According to DFT-r2SCAN, Al3Ga2InAs4Sb2 (Cm) has an average distance from Sb to its 4 nearest neighbors of 2.642 Å.
According to DFT-PBEsol, Ga6N2Sb3As (P1) has an average distance from Sb to its 4 nearest neighbors of 2.616 Å.
According to DFT-HSE06, Zn2Ge2P2SbAs (P1) has an average distance from Sb to its 4 nearest neighbors of 2.606 Å.
According to r2SCAN+D3(BJ), CuSbS4 (C2/c) has an average distance from Sb to its 4 nearest neighbors of 2.352 Å.
At the DFT-r2SCAN level, Ga4InSbP4 (Cm) shows an average distance from Sb to its 4 nearest neighbors of 2.603 Å and an average distance from P to its 4 nearest neighbors of 2.425 Å.
At the DFT-r2SCAN level, InGa3SbAs3 (Pm) shows an average distance from Sb to its 4 nearest neighbors of 2.633 Å and an average distance from As to its 4 nearest neighbors of 2.528 Å.
At the DFT-r2SCAN level, Bi2Al2Ga3Sb3 (C2) shows an average distance from Sb to its 4 nearest neighbors of 2.670 Å and an average distance from Bi to its 4 nearest neighbors of 2.741 Å.
According to DFT-r2SCAN, AlGa4P2Sb3 (Cm) has an average distance from Sb to its 4 nearest neighbors of 2.623 Å.
According to DFT-HSE06, Co4Sb3AsS4 (P1) has an average distance from Sb to its 4 nearest neighbors of 2.486 Å.
At the DFT-r2SCAN level, Ga2In2AsSbP2 (Pm) shows an average distance from Sb to its 4 nearest neighbors of 2.696 Å and an average distance from P to its 4 nearest neighbors of 2.471 Å.
At the HSE06+D3 level, HgSbO2I (P21/m) shows an average distance from Sb to its 4 nearest neighbors of 2.092 Å.
According to DFT-HSE06, Bi3Mg4Sr2Sb (Amm2) has an average distance from Sb to its 4 nearest neighbors of 2.885 Å.